intermetallic Hf5Ga3 [#193], Ga(i)^× center, supercell size: 32 atoms, chemical potential limit: Ga-rich / optB88-vdW (remark: doubtful: it includes the strain energy of another functional's geometry) / formation energy: 0.42 eV
Zn7S6Se [#160], V(Zn)^× center (site 2 of 7), 42-atom cell, μi = μi(pure element) / r2SCAN / formation energy: 4.45 eV
strontium rhodium bismuth antimonide (Sr2Rh4BiSb3) [#21], V(Sr)^× center, 30-atom cell, μi = μi(pure element) / r2SCAN+SOC (remark: doubtful: it includes the strain energy of another functional's geometry) / formation energy: 3.58 eV
intermetallic Ti2NbZn [#123], V(Ti)^× center, 32-atom cell, μi = μi(pure element) / PET-OMat-S (machine-learned potential) / formation energy: 2.09 eV
MgSc2Au4In [R-3m], neutral In-on-Au antisite (next to 6 Au, 1 In, 3 Mg and 4 Sc), 32-atom cell, from the pure elements / PET-OMat-S (machine-learned potential) / formation energy: 0.90 eV
vanadium cobalt silicide (VCoSi) [#189], neutral vanadium on the Co site, 27-atom cell, μi = μi(pure element) / LDA (remark: doubtful: it includes the strain energy of another functional's geometry) / formation energy: 0.37 eV
hafnium nickel arsenide (HfNi7As2) [#139], V(As)^× center, 50-atom cell, μi = μi(pure element) / r2SCAN / formation energy: 2.59 eV
ordered Sn0.25Ge0.75Se0.25Te0.75 [#160], V(Ge)^× center (site 3 of 3), 32-atom cell, μi = μi(pure element) / r2SCAN / formation energy: 0.20 eV
strontium telluride (Sr4Te3) [#166], V(Te)^× center (site 2 of 2), supercell size: 28 atoms, chemical potential limit: Sr-rich / HSE06 (remark: doubtful: it includes the strain energy of another functional's geometry) / formation energy: 0.52 eV
LiSrP [P63/mmc], neutral P interstitial, 24-atom cell, from the pure elements / LDA (remark: doubtful: it includes the strain energy of another functional's geometry) / formation energy: 0.93 eV
ordered YIr2Ge1.5Si0.5 [#115], V(Y)^× center, 40-atom cell, μi = μi(pure element) / PBEsol / formation energy: 4.59 eV
indium gallium aluminum arsenide (InGa3Al2As6) [#1], V(Al)^× center, 36-atom cell, μi = μi(pure element) / HSE06 (remark: doubtful: it includes the strain energy of another functional's geometry) / formation energy: 4.92 eV